DFT (PBEsol) run on polar Pca2₁ Hf0.5Zr0.5O2 with cation-site fractions of 12.5% Sc and 6.25% Mo, σ = 0, Hf13Zr13Sc4Mo2O64 SQS (one configuration), monodomain, direction 1 = longest axis, direction 3 = +P defined from the fluorite structure (remark: not checked against measurements) finished: piezoelectric stress coefficient e33 = -1.71 C m⁻², piezoelectric stress coefficient e31 = -2.27 C m⁻², piezoelectric stress coefficient e32 = -1.85 C m⁻², piezoelectric stress coefficient e15 = -0.43 C m⁻², piezoelectric stress coefficient e24 = 0.68 C m⁻²
DD-r2SCAN run on monoclinic zirconium oxide [P2_1/c], palladium-on-zirconium substitution, total magnetic moment 0 μB for q = -2 and 1 μB for q = -3 (remark: the host also self-traps holes; such values missed their lab check) finished: PL FWHM (0 K, hole capture, initial charge -3) = 0.62 eV
rev-vdW-DF2 run on surface reaction SiH2I2* → SiH2I* + I* on nickel-terminated δ-Ni2Si(100) (axes b < a < c) precovered with 13.4 silicon atoms/nm², lateral cell area: 1.05 nm² (remark: the surface itself rearranges; the saddle is mainly another motion than the bond's breaking) finished: stretched Si-I bond length in the TS geometry (bond breaking) = 2.59 Å, absolute value of the transition-state imaginary frequency, frozen slab = 19 1/cm, q_ads(TS), net Bader charge = -0.18 e, ZPE(TS) − ZPE(reactant state) = -0.04 eV
HSE06 on r2SCAN geometries run on amorphous In-Ga-Zn-O (In:Ga:Zn = 1:4:1), O atom (bonded to 2 In and 1 Ga; 2.41 Å from the defect) at interstitial H (charge -1; as a hydroxyl; nearest metals Ga at 2.4 Å, Ga at 2.4 Å, Ga at 2.5 Å, In at 2.6 Å and Ga at 2.8 Å) (remark: such values missed their lab check; a learned potential made the glass; metals trap two of the electrons, and in HSE06 such forms are almost never as stable as charge +1; includes a lasting rearrangement of the glass) finished: ¹⁷O quadrupolar coupling constant C_Q = 5.32 MHz
PBEsol on HSE06 geometries run on diamond cubic Si [Fd-3m], Al on Si's site next to Te on Si's site, charge 0, spin 1/2, about C3v symmetry, nucleus: Si with 4 Si at 2.35 to 2.36 Å, 3.64 Å from the atom with the most spin, mean of 6 alike (remark: the cell is far too small for this state) finished: net spin within the atom's Voronoi cell = 0.011 electrons
LAK on r2SCAN geometries run on Ga-Zn-O in the amorphous phase (Ga:Zn at. ratio 1:2), Zn atom (bonded to 4 O; 3.40 Å from the defect) at interstitial H (charge -1; as H on metal; nearest metals Zn at 1.7 Å, Ga at 1.7 Å, Ga at 2.7 Å, Zn at 2.8 Å and Zn at 3.1 Å) (remark: such values missed their lab check; a learned potential made the glass; usually not the lowest form at this charge) finished: C_Q(⁶⁷Zn) = 22.0 MHz
PBE0-D3(BJ)/SMD//B3LYP-D4 run on Si–Si bond rupture by HF in an aqueous medium for silicon modeled as SiF3-SiF3, microsolvated by 3 extra waters, 1 mol/L etchant, associative route (remark: this method missed its lab check) finished: Gibbs free energy of the reactant complex relative to the separated reactants at 25 °C = 5.2 kJ mol⁻¹, ΔG_TS1 referenced to the separate reactants (Si–F bond making and H transfer, T = 25 °C) = 8.3 kJ mol⁻¹, G_rel of the 1st intermediate (adduct, T = 25 °C, referenced to separated reactants) = -27.2 kJ mol⁻¹, relative free energy of the bond-cleaved second intermediate bearing a new group on its center (25 °C, sum of isolated reactants set to zero) = 27.6 kJ mol⁻¹, Gibbs free energy change from the separated reactants to the product complex at 25 °C = -114.3 kJ mol⁻¹
r2SCAN on HSE06 geometries run on HfSiO4 (hafnium(IV) silicate) [I4_1/amd], fluorine-on-oxygen substitution paired with a fluorine-on-oxygen substitution, charge +1, spin 1/2, about C2 symmetry, nucleus: O with 1 Si at 1.63 Å and 2 Hf at 2.13 to 2.24 Å, 3.41 Å from the atom with the most spin, mean of 2 alike (remark: this charge is never the stable one) finished: ¹⁷O quadrupolar coupling constant C_Q = -2.38 MHz, net spin within the atom's Voronoi cell = 0.032 electrons
HSE06 hybrid DFT run on amorphous SiO2 on amorphous InGaZnO4, O atom (bonded to 1 H at 0.99 Å, 1 Si at 1.69 Å and 1 Zn at 2.05 Å; bonded to the added H; 0.2 Å into the amorphous InGaZnO4 from the interface) at an O vacancy with added H and F (charge +2; 0.3 Å into the amorphous InGaZnO4 from the interface) in a stack (remark: one small model of the interface; includes a wider rearrangement of the stack) finished: ground-state intrinsic atomic orbital (IAO) charge on the oxygen atom = -0.88 e
harmonic transition-state theory on rev-vdW-DF2 run on I loss from SiF2I2* to give SiF2I* and I* on the Si-terminated (10-11) facet of hexagonal-phase MoSi2 (remark: this method missed its lab check on barriers; the surface itself rearranges) finished: log10 k_b (s⁻¹ per site, unit coverages) at 300 °C = -3.5
HISS run on oxygen vacancy near the a-ZrO2/a-Al2O3 interface, d_int = 0.6 Å (in a-ZrO2, from interface #1) (remark: one site in one model; shallow levels aren't counted; a lower structure may be missing) finished: stable charge state at the VBM of amorphous ZrO2 = 2 e, stable charge state at the CBM of amorphous ZrO2 = 0.00 e
HSE06 on r2SCAN geometries run on amorphous In-Ga-Zn-O (In:Ga:Zn = 4:1:1), In atom (with a share of the trapped electrons; neighbours O at 2.10, 2.17, 2.24 and 2.29 Å; nearest metal In at 2.92 Å; 1.67 Å from the defect) at an O vacancy with one H 4.1 Å away (charge -1; as H on metal; the missing O was bonded to 3 In and 1 Ga; the metals nearest to the vacant site are In at 1.6 Å, In at 1.7 Å, In at 2.5 Å, In at 3.3 Å and In at 3.4 Å) (remark: such values missed their lab check, which had only other elements; a learned potential made the glass; it may ionize in a larger cell; metals trap two of the electrons, and in HSE06 such forms are almost never as stable as charge +1; the sign means little, as η is near 1) finished: ¹¹⁵In C_Q = 263 MHz, quadrupolar asymmetry = 0.98
r2SCAN meta-GGA run on Si dangling bond with three Si back-bonds in the near-interface region of Si(001) covered by HfO2, 0.7 Å into the Si from interface 2, the lower (001) face of Si against HfO2, total charge -1, reaction: Si-H + H in a bond of the channel → bare Si + H2 (remark: one path at one site in one model; only one step of a longer route, starting from an intermediate; the products have a lower arrangement; only H's modes are counted; the same calculation in HSE06 missed its lab check) finished: zero-point energy contribution to the forward reaction barrier for hydrogen (¹H) = -0.064 eV, change in forward barrier height due to zero-point energy, deuterated = -0.045 eV, zero-point contribution to the barrier of the back reaction with hydrogen = -0.027 eV, ΔE_ZPE,rev (D) = -0.019 eV, zero-point energy contribution to ΔE of reaction, with hydrogen = -0.037 eV, reaction ZPE change, products minus reactants, with D = -0.026 eV
harmonic transition-state theory on r2SCAN+rVV10//rev-vdW-DF2 run on loss of one I atom from adsorbed CH3CH2I to the Cu(111) surface, leaving C2H5* and I* (remark: the same calculation in rev-vdW-DF2 missed its lab check on barriers; a structure isn't fully relaxed) finished: log10(k_1/s⁻¹), forward step, T = 200 °C = 13.0, log10(k_1/s⁻¹), forward step, T = 300 °C = 13.1, log10(k_1/s⁻¹), forward step, T = 400 °C = 13.1, log10 k_b (s⁻¹ per site, unit coverages) at 300 °C = 4.1, log10 of the probability of reaction per surface impingement from the gas at 300 °C = 0.0
HSE06-D3(BJ)//r2SCAN+rVV10 run on HfF4(100) with one added HfF4 unit, reaction Hf* + 4 F* + 2 H2(g) → HfH2F2(g) + 2 HF(g) at the added Hf atom (originally bonded to 6 F), 1.52 nm² cell (remark: r2SCAN+rVV10 missed its lab check on which materials etch) finished: net reaction energy per atom removed = 5.79 eV
r2SCAN meta-GGA run on antimony interstitial in amorphous AlN, charge q = -1, E_F − E_VBM = E_g/2, mean of the per-cell minimum-energy sites (remark: not checked against measurements; a learned potential made the glass) finished: incorporation energy with respect to bulk Sb = 3.95 eV, solution energy relative to an isolated Sb atom = 1.41 eV
rev-vdW-DF2 run on reaction Mo((CH3)3CN)2(N(CH3)2)2* → Mo((CH3)3CN)2(N(CH3)2)* + N(CH3)2* on Mo(110) precovered with 14.3 Zn per nm², lateral cell area: 1.75 nm² (remark: this method missed its lab check on clean surfaces' barriers; DFT didn't follow the whole path) finished: barrier height from the adsorbed reactant to the transition state = 0.73 eV, E_TS − E(gas-phase reactant) = -0.46 eV
ωB97M-V/SMD//B3LYP-D4 run on NH3-assisted Ge-Si hydrolysis step in aqueous etching of SiGe (modeled by the GeH(SiH3)(OH)-SiH3 cluster), microsolvated by 3 extra waters, 1 mol/L etchant, associative route (remark: this method missed its lab check; ωB97M-V's barriers for Ge and SiGe are far above those from measured etch rates) finished: Δ‡G at 25 °C (greatest increase from the reactants or any preceding local minimum) = 124.5 kJ mol⁻¹, per-bond log10 TST rate (rate in s⁻¹) for 1 M etchant at T = 25 °C = -9.0, log10 of the bimolecular Eyring rate constant per bond (L mol⁻¹ s⁻¹, 25 °C, dilute limit) = -9.0
r2SCAN meta-GGA run on amorphous In-Ga-Zn oxide (In:Ga:Zn = 10:1:1), In atom (with a share of the trapped electrons; neighbours O at 2.11, 2.12 and 2.14 Å; H at 2.25 Å; nearest metal In at 2.87 Å; 1.47 Å from the defect) at an O vacancy with one H 2.3 Å away (charge -1; as H on metal; the missing O was bonded to 3 In; the metals nearest to the vacant site are In at 1.5 Å, In at 1.9 Å, In at 2.3 Å, In at 3.1 Å and In at 3.5 Å) (remark: a learned potential made the glass; it may ionize in a larger cell; metals trap two of the electrons, and in HSE06 such forms are almost never as stable as charge +1) finished: s-electron gain inside the atomic sphere vs. the same atom with no defect = 0.09
binary-encounter-Bethe (BEB) theory on G0W0 levels//ωB97X-D3(BJ) run on gaseous Mg(OH)(dmap), name: (1-dimethylamino-2-propoxo)(hydroxo)magnesium (remark: not checked against measurements) finished: electron energy E_max at peak ionization cross section = 77 eV
PBEsol on r2SCAN geometries run on Y on Ta's site in amorphous Ta40W35Si25, mean over sites (remark: not checked against measurements; a learned potential made the glass; only 2 sites gave a value) finished: formation energy of the substitutional atom, bulk Y and Ta references = 1.22 eV
PBE0-D3(BJ)/SMD//B3LYP-D4 run on the aqueous cleavage of the Si-N bond of Si(OSiH3)3-NHSiH3 (a cluster model of silicon oxynitride) by H2PO4⁻, 3 further explicit waters, etchant at 1 mol/L, associative path (remark: this method missed its lab check) finished: Gibbs free energy of the reactant complex relative to the separated reactants at 25 °C = 22.1 kJ mol⁻¹, Gibbs free energy change at 25 °C from the separated reactants to transition state 1 (Si-O bond-forming step) = 44.4 kJ mol⁻¹, G_rel of the 1st intermediate (adduct, T = 25 °C, referenced to separated reactants) = 35.6 kJ mol⁻¹, free energy at 25 °C of the second activated complex (2 hydrogen transfers) relative to the sum of the individual reactant free energies = 59.0 kJ mol⁻¹, free energy of intermediate 2 (an adduct) with respect to the isolated reactants at 25 °C = 13.9 kJ mol⁻¹, Gibbs free energy of TS3 (Si-N bond cleavage) relative to the separated reactants at 25 °C = 27.0 kJ mol⁻¹
r2SCAN on HSE06 geometries run on diamond (carbon), substitutional hafnium, charge +1, spin 1/2, about Cs symmetry, nucleus: C with 4 C at 1.48 to 1.57 Å, 3.28 Å from the atom with the most spin, mean of 2 alike (remark: in a test radical the isotropic part was over 25% off the all-electron value) finished: ¹³C Fermi contact term a = 10.7 MHz, ¹³C anisotropic hyperfine parameter b (A∥ = a + 2b) = 0.66 MHz
HSE06 hybrid DFT run on silicon-doped Hf0.75Zr0.25O2 in the polar Pca2_1 phase, Si on 3.12% of cation sites, σ = 0, Hf23Zr8SiO64 SQS (one configuration), monodomain, direction 1 = longest axis, direction 3 = +P defined from the fluorite structure (remark: not checked against measurements) finished: piezoelectric modulus d33 = -2.3 pm/V, piezoelectric modulus d31 = -6.6 pm/V, piezoelectric modulus d32 = -1.2 pm/V, piezoelectric modulus d15 = -8.2 pm/V, piezoelectric modulus d24 = 8.1 pm/V, d33,f with in-plane substrate clamping, along c = -3.98 pm/V
r2SCAN+rVV10 run on borosilicate glass with four B to 15 Si (modelled as Si30B8O72), reaction B-O + H2 → B-H + H-O of one molecule with one B-O bond, at one 1.37 Å bond picked as typical, with the attacked B bonded to 3 O, and the leaving O to 1 B and 1 Si at an angle of 118° to the bond (remark: the glass is a bond-switching model; the attacked bond doesn't fully break) finished: transition-state ΔZPE with respect to the free molecule and the bare glass = 0.16 eV, zero-point contribution to the energy of reaction (referenced to the isolated molecule and pristine glass) = 0.29 eV
HSE06 hybrid DFT run on zinc-blende boron nitride, beryllium-on-boron substitution paired with a beryllium-on-boron substitution, charge -1, spin 1/2, about C2v symmetry, nucleus: N with 4 B at 1.55 to 1.57 Å, 2.47 Å from the atom with the most spin, mean of 4 alike finished: ¹⁴N principal hyperfine coupling constant (smallest in magnitude) = 0.05 MHz, ¹⁴N principal hyperfine coupling constant (middle by magnitude) = 0.27 MHz, largest-magnitude principal component of the nitrogen-14 hyperfine interaction = 6.01 MHz, core spin-polarisation contribution to the ¹⁴N Fermi contact term = -1.87 MHz
DD-r2SCAN run on quartz (silicon(IV) oxide) [P3_221], magnesium-on-silicon substitution paired with a vacant oxygen site, μ_tot(q = 0) = 0 μB, μ_tot(q = -1) = 1 μB, q = 0 in a metastable atomic configuration (remark: it has rearranged away from the named sites; such values missed their lab check) finished: vertical emission energy for radiative electron capture at charge state 0 = 1.61 eV, vertical photoionization energy for electron emission from charge state -1 = 7.34 eV, vertical emission energy for radiative hole capture at charge state -1 = 3.24 eV, vertical excitation energy from the VBM to the defect level, initial charge state 0 = 8.97 eV
HSE06 on r2SCAN geometries run on In-Zn-O in the amorphous phase (In:Zn at. ratio 1:1), 36 In atoms, quenched structure 7, no defects (remark: such values missed their lab check, which had only other elements; a learned potential made the glass) finished: site-averaged absolute value of C_Q for ¹¹⁵In (all In sites) = 212 MHz, average absolute ¹¹⁵In NQCC (C_Q) across the 21 sites bonded to 5 O atoms = 215 MHz, average absolute ¹¹⁵In NQCC (C_Q) across the 13 sites bonded to 6 O atoms = 207 MHz
B3LYP-D4/C-PCM run on the aqueous cleavage of the Si-N bond of Si(NH2)3-NH2 (a cluster model of silicon nitride) by F⁻, 4 further explicit waters, etchant at 1 mol/L, associative path (remark: this method missed its lab check; ωB97M-V's Si-N barriers are far below those from measured etch rates) finished: increase in Gibbs energy at 25 °C across the pair of points setting the barrier in ωB97M-V = 65.6 kJ mol⁻¹
r2SCAN on HSE06 geometries run on 4H-SiC [P63mc], B on C's site next to Sc on Si's site, 4H polytype, charge -1, spin 1/2, on the hexagonal site of C and the quasi-cubic site of Si, about Cs symmetry, nucleus: Si with 3 C at 1.88 to 1.89 Å and 1 B at 1.90 Å, 1.9 Å from the atom with the most spin, mean of 2 alike (remark: the isotropic part lacks core polarization) finished: ²⁹Si Fermi contact term = 29.0 MHz, anisotropic ²⁹Si hyperfine constant b (A∥ = a + 2b) = 0.87 MHz
r2SCAN meta-GGA run on amorphous In-Ga-Zn-O (In:Ga:Zn = 1:2:1), O atom (bonded to 2 In and 1 Ga; 2.51 Å from the defect) at an O vacancy (charge +2; the missing O was bonded to 1 In, 1 Ga and 2 Zn; nearest metals Ga at 2.5 Å, In at 2.6 Å, Zn at 2.6 Å, Zn at 3.4 Å and Ga at 3.5 Å) (remark: such values missed their lab check; a learned potential made the glass) finished: ¹⁷O quadrupolar coupling constant C_Q = 5.87 MHz, quadrupolar asymmetry = 0.16
PBEsol on r2SCAN geometries run on Ti (titanium) [P6_3/mmc], Cu substituting for Ti at the unstable stacking fault for 1/3[-12-10] slip on (10-10) (remark: not checked against measurements) finished: E_seg at the site nearest the fault plane, negative for binding = 0.242 eV, segregation energy at the lowest-energy site near the fault (negative = bound) = -0.186 eV